r²SCAN gives a disordered solid solution of TiVGeC [#194] a cell volume per atom of 12.4 A^3/atom.
r²SCAN gives a disordered solid solution of GdTa0.625Nb0.375O4 [#15] a cell volume per atom of 12.7 A^3/atom.
r²SCAN predicts that a disordered solid solution of In2.167Sc3.833WO12 [#148] has a cell volume per atom of 11.7 A^3/atom.
r2SCAN+rVV10 gives a disordered solid solution of CuGaTe1.792S0.208 [#122] a cell volume per atom of 25.9 A^3/atom.